Calculated properties

Crystal; Case; Method; Remark; Result
bare Co(0001); "Si atom (in SiH2; bonded to 2 H, and to 3 Co of the surface) of the adsorbed product of the step SiH2Cl* → SiH2* + Cl* (earlier: SiH2Cl2 dissociates at its bond to Cl), coverage 1.19 per nm²"; r2SCAN ΔSCF on r2SCAN+rVV10 geometries; "not checked against measurements; the product may have lower forms"; "E_B(Si 2p3/2) + Φ(adsorbate-free surface) − E_B(Si 2p3/2, Si bonded to 2 H and 2 Cl in SiH2Cl2 gas) -4.70 eV; Si 2p3/2 initial-state CLS (vs. Si bonded to 2 H and 2 Cl in gas-phase SiH2Cl2, adsorbate-free surface work function added) -0.84 eV; final-state (screening) part of the Si 2p3/2 shift (relative to Si bonded to 2 H and 2 Cl in gaseous SiH2Cl2, after adding the adsorbate-free surface's work function) -3.86 eV"
hydroxylated monoclinic HfO2(-111), with 2.3 terminal OH, 2.3 bridging OH and 2.3 H2O per nm²; "Si atom (in SiH3; bonded to 3 H, and to O of the surface) of the adsorbed product of the step O-H* + SiH3(NiPr2) → O-SiH3* + HNiPr2, coverage 0.76 per nm²"; HSE06 ΔSCF on r2SCAN+rVV10 geometries; "not checked against measurements; the product may have lower forms"; chemical shift of the silicon 2p3/2 binding energy relative to silicon bound to 3 H and N in SiH3(NiPr2) vapour -0.27 eV
chlorine-passivated Si(111) surface with one Cl per outermost Si atom; "Si atom (in SiH3; bonded to 3 H, and to Cl of the surface) of reacted Si2H6 (split into SiH3 (on Si) and ClH3Si (with Cl from the slab, with no bond to the surface)), adsorbed at an areal density of 0.87/nm²"; r2SCAN ΔSCF on r2SCAN+rVV10 geometries; "not checked against measurements; other products may be lower"; "Si 2p3/2 binding energy shift relative to Si bonded to 3 H and Si in gas-phase Si2H6 0.44 eV; initial-state Si 2p3/2 binding energy shift with respect to Si bound to 3 H and another Si in gaseous Si2H6 1.24 eV; core-hole screening contribution to the Si 2p3/2 binding energy shift with respect to Si bound to 3 H and another Si in gaseous Si2H6 -0.80 eV"
adsorbate-free β-Si3N4(10-10); Si atom (bonded to 3 C and N) of intact adsorbed SiMe3(NMe2), adsorbed at an areal density of 0.76/nm²; r2SCAN ΔSCF on r2SCAN+rVV10 geometries; "not checked against measurements; a bond of the surface opens"; "Si 2p3/2 binding energy shift with respect to Si bound to one N and 3 C in gaseous (dimethylamino)trimethylsilane 1.34 eV; initial-state contribution to the Si 2p3/2 core-level shift relative to Si bonded to N and 3 C in gaseous SiMe3(NMe2) 2.30 eV; final-state part of the Si 2p3/2 XPS binding-energy shift relative to Si bonded to N and 3 C in isolated SiMe3(NMe2) -0.96 eV"
bare Pt(111); "Si atom (in C3H9Si; bonded to 3 C, and to Pt of the surface) of the adsorbed product of the step SiHMe3 → SiMe3* + H*, coverage 0.94 per nm²"; r2SCAN ΔSCF on r2SCAN+rVV10 geometries; "not checked against measurements; the program warned about the relaxation's electronic state; the product may have lower forms"; "core-level Si 2p3/2 binding-energy shift (relative to Si bonded to H and 3 C in gaseous SiHMe3, after adding the adsorbate-free surface's work function) -1.19 eV; initial-state part of the Si 2p3/2 shift (relative to Si bonded to H and 3 C in gaseous SiHMe3, after adding the adsorbate-free surface's work function) 1.36 eV; final-state (screening) part of the Si 2p3/2 shift (relative to Si bonded to H and 3 C in gaseous SiHMe3, after adding the adsorbate-free surface's work function) -2.55 eV"
bare NiSi(010), in the setting Pnma, whose b is the shortest axis; Si atom (bonded to 4 O) of intact adsorbed Si(OEt)4, coverage 0.44 per nm²; r2SCAN ΔSCF on r2SCAN+rVV10 geometries; "not checked against measurements; the thin slab distorts; the surface is metastable, as it has a lower form"; "core-level Si 2p3/2 binding-energy shift (relative to Si bonded to 4 O in gaseous Si(OEt)4, after adding the adsorbate-free surface's work function) 1.12 eV; initial-state part of the Si 2p3/2 shift (relative to Si bonded to 4 O in gaseous Si(OEt)4, after adding the adsorbate-free surface's work function) 2.92 eV; final-state (screening) part of the Si 2p3/2 shift (relative to Si bonded to 4 O in gaseous Si(OEt)4, after adding the adsorbate-free surface's work function) -1.80 eV"
bare C54-TiSi2(001); "Si atom (in Br2Si; bonded to 2 Br, and to 2 Si and 2 Ti of the surface) of reacted SiBr4 (split into Br2Si (on Si and Ti) and 2 × Br (on Ti)), coverage 0.64 per nm²"; PBEsol ΔSCF on r2SCAN+rVV10 geometries; "not checked against measurements; the thin slab distorts; the surface is metastable, as it has a lower form; other products may be lower"; shift in Si 2p3/2 core ionisation energy (binding energy plus adsorbate-free surface work function) relative to silicon attached to 4 Br in SiBr4 gas -5.41 eV
adsorbate-free β-Ga2O3(010); "Si atom (in H8NSi3; bonded to 3 H and N; Si-N 1.84 Å) of reacted trisilylamine (split into H8NSi3 (on Ga and O) and H (on Ga)), adsorbed at an areal density of 0.73/nm²"; PBEsol ΔSCF on r2SCAN+rVV10 geometries; "not checked against measurements; the surface is metastable, as it has a lower form; other products may be lower"; chemical shift of the silicon 2p3/2 binding energy relative to silicon bound to 3 H and N in SiH3(NSi2H6) vapour 0.36 eV
bare a-Al2O3; "Si atom (in ClH2Si; bonded to 2 H and Cl, and to O of the surface) of reacted SiH2Cl2 (split into ClH2Si (on O) and Cl (on Al)), adsorbed at an areal density of 0.90/nm²"; PBEsol ΔSCF on r2SCAN+rVV10 geometries; "not checked against measurements; one small patch, and a learned potential made the glass; other products may be lower"; binding-energy shift ΔE_B of the Si 2p3/2 level from that of Si bound to 2 H and 2 Cl in gaseous SiH2Cl2 -0.74 eV
bare (110)-oriented tungsten surface; Si atom (bonded to 2 H, and to 3 W of the surface) of intact adsorbed Si2H6, adsorbed at an areal density of 0.88/nm²; r2SCAN ΔSCF on r2SCAN+rVV10 geometries; "not checked against measurements; partly dissociated, with a bond stretched by over 18%; at best metastable, as a reacted form is lower"; "E_B(Si 2p3/2) + Φ(adsorbate-free surface) − E_B(Si 2p3/2, Si bonded to 3 H and Si in Si2H6 gas) -1.73 eV; Si 2p3/2 core-level shift in the initial-state approximation (referenced to Si bonded to 3 H and Si in gas-phase Si2H6, with the pre-adsorption work function added) 1.41 eV; final-state term of the Si 2p3/2 CLS (ref. Si bound to 3 H and Si in Si2H6 gas, adsorbate-free surface WF added) -3.14 eV"
low-cristobalite SiO2(101) with surface fluorine at an areal density of 4.9 nm⁻²; Si atom (bonded to 2 N and 2 C) of intact adsorbed SiMe2(NMe2)2, adsorbed at an areal density of 0.61/nm²; r2SCAN ΔSCF on r2SCAN+rVV10 geometries; not checked against measurements; "Si 2p3/2 XPS peak shift in binding energy, referenced to the Si site bonded to 2 N and 2 C in SiMe2(NMe2)2 gas 1.39 eV; initial-state part of the Si 2p3/2 shift (relative to Si bonded to 2 N and 2 C in gaseous SiMe2(NMe2)2) 2.02 eV; final-state (screening) part of the Si 2p3/2 shift (relative to Si bonded to 2 N and 2 C in gaseous SiMe2(NMe2)2) -0.63 eV"
hydroxylated monoclinic ZrO2(-111), with 4.5 bridging OH per nm²; Si atom (bonded to O and 3 C) of intact adsorbed SiMe3(OMe), coverage 0.75 per nm²; PBEsol ΔSCF on r2SCAN+rVV10 geometries; "not checked against measurements; a bond of the surface opens"; core-level Si 2p3/2 binding-energy shift (relative to Si bonded to O and 3 C in gaseous SiMe3(OMe)) -0.21 eV
pristine GaN (10-10) facet; Si atom (bonded to 3 H and N) of intact adsorbed SiH3(NiPr2), adsorbed at an areal density of 1.01/nm²; HSE06 ΔSCF on r2SCAN+rVV10 geometries; "not checked against measurements; at best metastable, as a reacted form is lower"; chemical shift of the silicon 2p3/2 binding energy relative to silicon bound to 3 H and N in SiH3(NiPr2) vapour 0.27 eV
(0001)-oriented wurtzite-phase ZnO, surface-hydroxylated to 5.6 bridging OH groups/nm²; "Si atom (in SiH3; bonded to 3 H, and to O of the surface) of the adsorbed product of the step O-H* + SiH3(NiPr2) → O-SiH3* + HNiPr2, adsorbed at an areal density of 0.92/nm²"; r2SCAN ΔSCF on r2SCAN+rVV10 geometries; "not checked against measurements; the slab has an unscreened polarization field; the product may have lower forms"; "chemical shift of the silicon 2p3/2 binding energy relative to silicon bound to 3 H and N in SiH3(NiPr2) vapour -1.79 eV; initial-state Si 2p3/2 core-level binding-energy shift (reference: Si bonded to 3 H and N in gaseous SiH3(NiPr2)) -0.76 eV; relaxation part of the Si 2p3/2 core-level binding-energy shift relative to Si with 3 H and N neighbors in isolated gas-phase SiH3(NiPr2) -1.03 eV"
pristine InP (110) facet; "Si atom (in Cl5Si2; bonded to 3 Cl and Si) of reacted Si2Cl6 (split into Cl5Si2 (on P) and Cl (on In)), adsorbed at an areal density of 0.68/nm²"; r2SCAN ΔSCF on r2SCAN+rVV10 geometries; "not checked against measurements; other products may be lower"; "Si 2p3/2 binding energy shift relative to Si bonded to 3 Cl and Si in gas-phase Si2Cl6 -1.26 eV; initial-state Si 2p3/2 binding energy shift with respect to Si bound to 3 Cl and another Si in gaseous Si2Cl6 0.17 eV; core-hole screening contribution to the Si 2p3/2 binding energy shift with respect to Si bound to 3 Cl and another Si in gaseous Si2Cl6 -1.43 eV"
gaseous dichlorosilane (SiH2Cl2); Si atom (bonded to 2 H and 2 Cl), isolated molecule; all-electron r2SCAN ΔSCF on r2SCAN+rVV10 geometries; -; E_B(Si 2p3/2) − E_B(Si 2p3/2 of Si bonded to 4 H in gas-phase SiH4) 1.62 eV